First-principles data

H at the Σ3 (112)[1-10] symmetric tilt grain boundary (coherent twin) in bcc W, solute coverage 1.36 atoms/nm² by DFT (r2SCAN) (remark: this method missed its lab check) → segregation energy from its most stable site in bulk W (negative if bound) (most stable site) -0.65 eV